crystal	system	theory	remark	activation energy from the adsorbed state [eV]	ETS − E(separated reactants) [eV]
pristine TiN(100)	reaction OctSH → C8H17S* + H* (by S-H scission, with the H going to the surface's N; OctSH = 1-octanethiol), 1.78 nm² cell	RPBE//r2SCAN+rVV10	r2SCAN+rVV10 missed its lab check on barriers	0.35	0.82